With HSE06 + transition-state theory with r²SCAN prefactors, we obtain for interstitial hydrogen in amorphous indium gallium zinc oxide (In:Ga:Zn = 4:1:1) (sample #5, 174 atoms) (remark: a learned potential made the glass; the activation energy is too high, to judge by measurements) a log10 D (cm²/s) at 100 °C, q = +1 of -19.6, a log10 D (cm²/s) at 200 °C, q = +1 of -15.9, a log10 D (cm²/s) at 300 °C, q = +1 of -13.5 and a log10 D (cm²/s) at 400 °C, q = +1 of -11.8.
With PBE0-D3(BJ)//ωB97X-D3(BJ), we obtain for the reaction BHBr(g) → BBr(g) + H(g) (remark: not checked against measurements) a bond strength (BDE, 0 K) of 2.94 eV.
Calculations on Ta(110) with 25% of its top-layer atoms replaced by Pb with r²SCAN+rVV10 (remark: the added element's arrangement is assumed) yield a work function Φ of 4.31 eV.
Calculations on the band of the rock of NH2 bonded to Al (mixed with the Al-N stretch of NH2 bonded to Al; motion of the slab's own bonds; 4 modes per cell) at the reacting site before the step N-H* + Hf(NEtMe)4 → N-Hf(NEtMe)3* + HNEtMe on AlN(10-10) with 1 ML NH$_{2}$ atop surface Al and 1 ML H atop surface N (one per site) (0.9 nm² surface cell) with r²SCAN+rVV10 (remark: not checked against measurements; less sure, as it couples to atoms that were held) yield an out-of-plane IR intensity per cell of 71 km/mol.
Calculations on H at an interstitial site in amorphous In-Ga oxide (In:Ga = 3:1 at. ratio) (q = -1, d(H–Ga) = 1.54 Å, d$_{min}$(H···O) = 2.46 Å) with DFT-r2SCAN (remark: a learned potential made the glass; this method's wavenumbers just missed their lab check) yield a highest harmonic vibrational frequency of H of 2047 cm⁻¹ and a net atomic charge of H from Bader analysis of -0.37 e.
Calculations on the surface step cyclo[CCH$_{2}$CHCHCHCHCHCH]* → cyclo[CCHCHCHCHCHCHCH]* + H* on the Al-terminated θ-CuAl$_{2}$(001) surface with optB88-vdW//rev-vdW-DF2 (remark: not checked against measurements) yield an energy change of the surface reaction, each species adsorbed on its own of 0.31 eV.
Calculations on an ordered monolayer of the carboxylic acid C7H6O2 (R-COOH → RCOO* + H*, R = phenyl, H* on a surface anion) on alpha-phase Al$_{2}$O$_{3}$ with a clean exposed (0001) plane (areal density 5.11 nm⁻², 2-molecule supercell) with optB88-vdW on rev-vdW-DF2 geometries (remark: this kind of calculation missed its lab check; such changes were mostly too negative) yield a work function shift ΔΦ on coating (vacuum-level step, excluding band bending) of -1.73 eV.
Calculations on a Zn atom (bonded to 3 O; to 4 O without the defect; 2.32 Å from the defect) at an O vacancy holding two H (charge +2; as one H on metal and a hydroxyl; the missing O was bonded to 4 Zn; nearest metals Zn at 2.0 Å, Zn at 2.3 Å, Zn at 2.3 Å, Zn at 2.3 Å and Zn at 3.5 Å) in amorphous In-Ga-Zn oxide (In:Ga:Zn = 1:1:4) with DFT-r2SCAN (remark: not checked against measurements; a learned potential made the glass; without the cell's charged background, about 0.2 eV higher per unit of positive charge; with the core hole its sign may differ) yield an initial-state Zn 1s core-level binding energy shift relative to the Zn average in the defect-free film of 0.67 eV and a Zn 1s binding energy shift in the initial-state approximation, relative to the same atom without the defect of 0.95 eV.
With r²SCAN+rVV10, we obtain for silanol-terminated α-cristobalite SiO$_{2}$(101) (4.9 single silanols/nm²) with 1.2 OH/nm² replaced by F (1.63 nm² supercell) (remark: from a provisional projection) a mean ICOHP per F–Si bond, added F with 1 Si neighbours of -9.05 eV and a mean ICOBI per F–Si bond, added F with 1 Si neighbors of 0.67.
With DFT-r2SCAN, we obtain for C substituting for Si at the Σ11 (113)[1-10] symmetric tilt grain boundary in fluorite CoSi2 (substituting for Si 2.1 Å from the boundary plane, one solute atom per 0.94 nm²) (remark: not checked against measurements) a ΔE$_{seg}$ from a substitutional site in bulk CoSi$_{2}$ (negative = attractive) of -0.19 eV.
Calculations on Se on O's site in InGaZnO4 in P2/m (with its cations ordered, on the O site with 1 Ga + 3 In neighbours at a mean 2.15 Å, net spin 0 μB at charge +6 and 1 μB at charge +5, in a metastable form at charge +6) with DD-r²SCAN (remark: it has rearranged away from the named sites; the same atoms are lower as another defect; a lower electronic state was found; one charge is never the lowest (negative U); an unsure charge correction; one vibration describes it poorly; such barriers missed their lab check, and real ones can be far lower) yield a classical thermal barrier for hole capture from the 1D configuration-coordinate model, starting charge state +5 of 0.37 eV.
Calculations on B-site Mn (MnB) in h-boron nitride in P6$_{3}$/mmc (μ$_{i}$ = μ$_{i}$(pure element) for every species) with r²SCAN+rVV10 with HSE06 band edges (remark: not converged with the cell's size; not checked against measurements) yield a formation energy (E$_{F}$ = E$_{g}$/2) of 5.18 eV and a lowest-formation-energy charge state at midgap of 0.00 e.